First-principles data

Formula, Symmetry, Theory, Result
WMo6Cr, P4/mmm, r²SCAN, "resistivity × MFP, worst axis 11.3 ×10⁻¹⁶ Ω m²; spin polarization P of the electric current -23 %"
tetragonal Mn2NpSi2, "I4/mmm, #139", r²SCAN, "resistivity × MFP, worst axis 58.1 ×10⁻¹⁶ Ω m²"